Simulation summary

| Compound | Symmetry | Case | Functional | Remark | Result |
|---|---|---|---|---|---|
| clean Pt(111) surface | - | reaction HfI4 → HfI3* + I*, cell footprint 1.07 nm² | r2SCAN+rVV10 | not checked against measurements; its electronic state is in doubt | reaction energy (from the separated reactants to the adsorbed products, with the surface annealed) -4.69 eV |
| GaOI⁺ → GaO⁺ + I (gas phase) | - | - | ωB97M-V//ωB97X-D3(BJ) | not checked against measurements; unsure, as CCSD(T) disagrees | dissociation energy at 0 K 2.65 eV |
| (001)-oriented TiO2/SnO2 superlattice in the rutile structure | - | 5 and 1 cation planes in turn, stress-free, space group Cmcm, the ideal rutile cell's axes a ≤ b | PBEsol on r2SCAN+rVV10 geometries | not checked against measurements; the rutile cell can't hold a distortion that may lower it | mean Born effective charge of O along a -2.92 e; mean Born effective charge of O along b -2.92 e; mean Born effective charge of O along c -3.46 e |
| substitutional N on the O site in the TiN(001)/m-ZrO2(010)/TiN(001) MIM stack, O-rich by 5.5 per nm² | - | within the monoclinic ZrO2 layer, d = 7.3 Å from the electrode's outermost plane, interface 1, 3 Zr neighbours, 9.2×10¹³ cm^-2 | LAK | one site in one model; not checked against measurements | formation energy at the electrode's Fermi level (against N2 molecules and O2 molecules) 4.17 eV |
| one W atom on free-standing graphene with a divacancy | - | - | r2SCAN+rVV10 | not checked against measurements; assumes that the spin changes freely; leaving the opening costs more | barrier to pass through the sheet from where it lands 1.50 eV |
| the aqueous cleavage of the Si-Ge bond of SiH2(GeH3)-GeH3 (a cluster model of SiGe) by HCl | - | 3 further explicit waters, etchant at 1 mol/L, its parts already together, direct path with no adduct | LC-ωPBE-D3(BJ)/SMD//B3LYP-D4 | this method missed its lab check; in ωB97M-V/SMD it lies below a neighboring minimum, so is no barrier from that side | Gibbs energy of the second transition state relative to the separated reactants (H transfer, 25 °C) 116.5 kJ/mol |
| wurtzite GaN with Lu on 16.7% of the cation sites | - | (0001) film at +1% biaxial strain, one quasi-random Ga40Lu8N48 cell | DFT (LDA) | not checked against measurements | static permittivity perpendicular to c (at fixed strain) 10.52; static permittivity along c (at fixed strain) 12.28 |
| Ru(0001), with a quarter layer of O in hcp hollows (2×2) | - | surface Ru atom (bonded to 2 H and 9 Ru, and to Si of the adsorbate; 1.0 Å below the adsorbate-free surface's top heavy atom) beside reacted SiH3Cl (split into ClHSi (on O and Ru) and 2 × H (on Ru)), coverage 0.99 per nm² | r2SCAN+rVV10 | other products may be lower | shortest bond length Ru-H 1.79 Å; longest bond length Ru-H 1.80 Å; shortest bond length Ru-Ru 2.66 Å; longest bond length Ru-Ru 2.77 Å; bond length Ru-Si (to the adsorbate) 2.38 Å |
| CH4 adsorbate on Si(111) with a complete Si–Cl termination layer | - | molecular adsorbate, areal density 0.87 nm⁻² | ωB97M-V//r2SCAN+rVV10 | not checked against measurements | adsorption energy (negative if bound) -0.11 eV |
| alpha-quartz GeO2 | P3121 | vacancy of O, charge +1, spin 1/2, about C1 symmetry, nucleus: Ge with 4 O at 1.74 to 1.75 Å, 3.18 Å from the atom with the most spin | r2SCAN on HSE06 geometries | this charge is never the stable one; the isotropic part lacks core polarization | isotropic ⁷³Ge hyperfine coupling a -27.9 MHz; axial ⁷³Ge hyperfine coupling b (A∥ = a + 2b) -1.14 MHz |
| the gas-phase dissociation W(CO)2(NH3)⁺ → W(CO)2 + NH3⁺ | - | - | ωB97M-V//ωB97X-D3(BJ) | not checked against measurements | dissociation energy at 0 K 5.38 eV |
| gas-phase dissociative ionization e⁻ + TeH(tBu) → TeH + tBu⁺ + 2 e⁻ | - | - | PBE0-D3(BJ)//ωB97X-D3(BJ) | not checked against measurements | thermochemical threshold energy at 0 K 8.64 eV |
| monoclinic HfO2, space group P21/c, with Sn substituted on 18.8% of the cation sublattice | - | fully relaxed, single Hf26Sn6O64 SQS | hybrid DFT (HSE06) | not checked against measurements | shortest edge of the pseudocubic cell 5.119 Å; middle edge of the pseudocubic cell 5.131 Å; longest edge of the pseudocubic cell 5.359 Å |
| antipolar Pbca polymorph of HfO2 containing 6.25% vanadium in its cation sublattice and 3.12% nitrogen in its anion sublattice | - | fully relaxed, single Hf30V2O62N2 SQS | r2SCAN+rVV10 | not checked against measurements | energy relative to the polar Pca21 phase -12.0 meV per formula unit |
| H-transfer step from adsorbed C2H5 to the Mo(321) surface, C2H5* → C2H4* + H* | - | - | RPBE//rev-vdW-DF2 | not checked against measurements | reaction energy (each species adsorbed separately) 0.02 eV |
| solid-state Mg(C6H13N)(C5H5)2 whose C6H13N unit is written NC1CCCCC1 in SMILES | - | 8 formula units per primitive cell of the P21/c molecular crystal | r2SCAN+rVV10//rev-vdW-DF2 | the same calculation in rev-vdW-DF2 missed its lab check on differences between like compounds; the molecule's bonding changes as it leaves the crystal | static sublimation energy (no vibrations) 142.6 kJ/mol; sublimation enthalpy at 298 K (estimated as the static energy minus 2RT) 137.7 kJ/mol |
| Cl* + NH3* → HCl* + NH2* on Si-terminated C54-structured TiSi2(111) | - | - | rev-vdW-DF2 | not checked against measurements | reaction energy (each species adsorbed separately) 0.71 eV |
| TeH(SH)⁺ → Te(SH)⁺ + H (gas phase) | - | - | ωB97M-V//ωB97X-D3(BJ) | not checked against measurements; a ground state's spin is unsure | dissociation energy at 0 K 2.67 eV |
| cubic Y2O3 | Ia-3 | F on O's site next to interstitial H, in its lowest form at each charge | DD-r2SCAN | the supercell may bias an open shell's anisotropy; not checked against measurements | lowest principal value of the elastic dipole (positive if it expands the crystal) (charge -1, Fermi level at the valence band top) 3.7 eV; middle principal value of the elastic dipole (positive if it expands the crystal) (charge -1, Fermi level at the valence band top) 6.5 eV; highest principal value of the elastic dipole (positive if it expands the crystal) (charge -1, Fermi level at the valence band top) 7.4 eV |
| Rh_5 cluster on the clean wurtzite ZnO(10-10) surface | - | unreacted on the surface | rev-vdW-DF2 | the same calculation in r2SCAN+rVV10 missed its lab check; the flat form isn't level | energy of the heaped or upright form less the flat-lying form 0.08 eV |
| o-HfO2 | Pca21, No. 29 | C-on-Hf substitution, Δμ_i = 0 for all elements, relative to the elemental phases | hybrid DFT (HSE06) | a hybrid suits this metal reservoir poorly; not checked against measurements | formation energy with Fermi level in mid gap 9.11 eV; most stable charge with Fermi level in mid gap 0.00 e; formation energy with Fermi level at valence band top (charge +4) 5.96 eV; formation energy with Fermi level at valence band top (charge +3) 6.62 eV; formation energy with Fermi level at valence band top (charge +2) 7.28 eV; formation energy with Fermi level at valence band top (charge 0) 9.11 eV |
| Ir | Fm-3m, No. 225 | freestanding 0.41-nm-thick (110)-oriented thin film, number of atomic layers N = 3 | RPBE on rescaled r2SCAN geometries | not checked against measurements | excess energy over the bulk crystal (0 K) 1.152 eV/atom; excess energy per nominal surface area (0 K) 2.59 J/m² |
| short-circuited Pd(001)/KNbO3(001)/Pd(001) capacitor with a tetragonal P4mm film | - | thickness 16 cation planes, terminated by NbO2 at the lower and KO at the upper interface, face-centered cubic palladium strained to match the film, abrupt junctions, single domain, P spontaneously reversed to point to the top electrode | PBEsol on r2SCAN+rVV10 geometries | not checked against measurements; carriers spilled into the film in r2SCAN+rVV10, so barriers and fields reflect a pinned band edge, not the interface | out-of-plane electric field in the film (negative if it opposes the polarization) 1.5 MV/cm |
| the gas-phase dissociative electron attachment e⁻ + AsH(iPr) → AsH⁻ + iPr | - | - | CCSD(T)//ωB97X-D3(BJ) | not checked against measurements | thermochemical threshold energy at 0 K 1.24 eV |